rSCAN predicts that Hf3VN (Pm-3m) has an average DOS within approximately ±0.2 eV of the Fermi level of 0.693 states/eV per atom.

SCAN+rVV10 predicts that MoP2 (C2/m) (at 12 GPa) has an average DOS within approximately ±0.2 eV of the Fermi level of 0.166 states/eV per atom.

mBEEF gives Ta3W2 (I4/mmm) (on the lattice of Ta3Nb2) an average DOS within approximately ±0.2 eV of the Fermi level of 0.886 states/eV per atom.

PBEsol predicts that D022 Pd3In (at 7.5 gigapascals) has an average DOS within approximately ±0.2 eV of the Fermi level of 0.421 states/eV per atom and a mean carrier speed at the Fermi energy of 6.228 10⁵ m/s.

WC predicts that CaF2-type NiSi2 (-1.5% biaxial strain parallel to (110)) has an average DOS within approximately ±0.2 eV of the Fermi level of 0.296 states/eV per atom and a mean carrier speed at the Fermi energy of 6.332 10⁵ m/s.

r2SCAN gives Ti2N (P-31m) an average DOS within approximately ±0.2 eV of the Fermi level of 0.758 states/eV per atom.

LDA gives CaNiSiGe2 (I4mm) an average DOS within approximately ±0.2 eV of the Fermi level of 0.330 states/eV per atom.

PBEsol predicts that SrPd2P2 (P4/mmm) has an average DOS within approximately ±0.2 eV of the Fermi level of 0.315 states/eV per atom, a ħω_p (directional average) of 4.377 eV, an ab-plane unscreened plasma frequency of 4.297 eV, a Drude plasma energy ħω_p along the c axis of 4.534 eV, an orientationally averaged ρλ figure of merit of 18.01 10⁻¹⁶ Ω m² and an ab-plane ρ × λ of 19.05 10⁻¹⁶ Ω m².

LDA gives Ti3Al (Pmmn) an average DOS within approximately ±0.2 eV of the Fermi level of 0.992 states/eV per atom.

r2SCAN predicts that Al4La (I4/mmm) (on the lattice of Mg4La) has an average DOS within approximately ±0.2 eV of the Fermi level of 0.582 states/eV per atom, a ħω_p (directional average) of 5.260 eV, an orientationally averaged ρλ figure of merit of 13.23 10⁻¹⁶ Ω m², an ab-plane ρ × λ of 15.60 10⁻¹⁶ Ω m² and a (ρλ)_c of 10.14 10⁻¹⁶ Ω m².

AM05 gives ordered Cs0.5K0.5AlPb (P4mm) (in the unit cell of CsKIn2Pb2) (remark: doubtful) an average DOS within approximately ±0.2 eV of the Fermi level of 0.363 states/eV per atom.

HSE06 gives CaZn2Si (R-3m) an average DOS within approximately ±0.2 eV of the Fermi level of 0.358 states/eV per atom and a mean carrier speed at the Fermi energy of 7.429 10⁵ m/s.

LDA+SOC predicts that SrMgScPt2 (I-4m2) (in the unit cell of SrMgTiPt2) has an average DOS within approximately ±0.2 eV of the Fermi level of 0.467 states/eV per atom.

LDA predicts that TaW2Ru (F-43m) has an average DOS within approximately ±0.2 eV of the Fermi level of 0.750 states/eV per atom, a Hill-averaged shear modulus GH of 127.0 GPa, an aggregate Young's modulus Y (VRH) of 334.9 GPa, a second-order elastic constant C11 of 473.2 GPa, a second-order elastic constant C12 of 224.7 GPa and a second-order elastic constant C44 of 128.8 GPa.

optB88-vdW predicts that SnTi3C2Ge2 (Pmm2) has an average DOS within approximately ±0.2 eV of the Fermi level of 0.755 states/eV per atom.

SCAN predicts that SrTl2Sb2 (R-3m) has an average DOS within approximately ±0.2 eV of the Fermi level of 0.139 states/eV per atom.

r2SCAN gives C15 LaRh2 an average DOS within approximately ±0.2 eV of the Fermi level of 0.469 states/eV per atom.

PBEsol gives Ta4C (I4_1/amd) (in the unit cell of V4C) an average DOS within approximately ±0.2 eV of the Fermi level of 0.606 states/eV per atom.

PBEsol predicts that TaHfMo4 (P-3m1) (in the unit cell of TaNbMo4) has an average DOS within approximately ±0.2 eV of the Fermi level of 0.667 states/eV per atom, a ħω_p (directional average) of 7.017 eV, an ab-plane unscreened plasma frequency of 6.999 eV, a Drude plasma energy ħω_p along the c axis of 7.051 eV, an orientationally averaged ρλ figure of merit of 7.460 10⁻¹⁶ Ω m² and an ab-plane ρ × λ of 7.505 10⁻¹⁶ Ω m².

HSE06 gives LuScZnIn (I4/mmm) (+1.5% biaxial strain in the (110) plane) an average DOS within approximately ±0.2 eV of the Fermi level of 0.523 states/eV per atom, a strain energy of 2.588 meV atom⁻¹ and a mean in-plane stress σ∥ (positive = tensile) of 1.216 GPa.

r2SCAN gives YbNi2Si2 (I4/mmm) (-1.5% biaxial strain in the (100) plane) an average DOS within approximately ±0.2 eV of the Fermi level of 1.307 states/eV per atom, a strain energy of 5.162 meV atom⁻¹ and a mean in-plane stress σ∥ (positive = tensile) of -3.922 GPa.

HSE12+SOC predicts that V3Mo2 (I4/mmm) (in the unit cell of Ti3Mo2) has an average DOS within approximately ±0.2 eV of the Fermi level of 0.845 states/eV per atom.

HSEsol predicts that ScIr2Al3 (P6/mmm) has an average DOS within approximately ±0.2 eV of the Fermi level of 0.459 states/eV per atom.

r2SCAN+rVV10 gives MgCdSn2SbAs3 (Cm) an average DOS within approximately ±0.2 eV of the Fermi level of 0.049 states/eV per atom.

rev-vdW-DF2 predicts that RuRh2Al4 (Cmmm) has an average DOS within approximately ±0.2 eV of the Fermi level of 0.391 states/eV per atom.

OFR2 gives NiCu3Ag2 (P-3m1) (+1% strain applied along the [0001] axis) an average DOS within approximately ±0.2 eV of the Fermi level of 0.463 states/eV per atom, a strain energy of 0.748 meV atom⁻¹ and an applied uniaxial stress (σ > 0 for tension) of 1.751 GPa.

optB88-vdW predicts that Mg2Rh3In (Cmmm) (-2.25% strain applied along the [100] axis) has an average DOS within approximately ±0.2 eV of the Fermi level of 0.419 states/eV per atom, a strain energy of 4.520 meV atom⁻¹ and an applied uniaxial stress (σ > 0 for tension) of -4.014 GPa.

r2SCAN gives AgAl4 (C2/m) (in the unit cell of AgZn4) an average DOS within approximately ±0.2 eV of the Fermi level of 0.332 states/eV per atom, a ħω_p (directional average) of 9.236 eV and an orientationally averaged ρλ figure of merit of 7.186 10⁻¹⁶ Ω m².

HSE06 gives V2Pd5Pt (I4/mmm) (remark: not the ground state) an average DOS within approximately ±0.2 eV of the Fermi level of 0.445 states/eV per atom, a spin polarisation in the vicinity of the Fermi level of 23.23 %, a Hill-averaged shear modulus GH of 79.76 GPa, an aggregate Young's modulus Y (VRH) of 206.8 GPa, a second-order elastic constant C11 of 282.2 GPa and a second-order elastic constant C12 of 74.31 GPa.

r2SCAN gives ordered GaP0.5Sb0.5 (C2/m) an average DOS within approximately ±0.2 eV of the Fermi level of 0.396 states/eV per atom and a mean carrier speed at the Fermi energy of 9.397 10⁵ m/s.

r2SCAN gives kagome FeGe (-2.4% strain applied along the [1-100] axis) an average DOS within approximately ±0.2 eV of the Fermi level of 0.532 states/eV per atom, a spin polarisation in the vicinity of the Fermi level of 1.70 %, a largest local magnetic moment (spin contribution) of 2.374 μ_B, a strain energy of 5.925 meV atom⁻¹ and an applied uniaxial stress (σ > 0 for tension) of -5.422 GPa. When unstrained FeGe (hexagonal, P6/mmm) is measured, the ordered moment is 1.7 μB (for Fe, neutron diffraction).

HISS+SOC gives Ta2SiB (P6_3/mmc) an average DOS within approximately ±0.2 eV of the Fermi level of 0.322 states/eV per atom.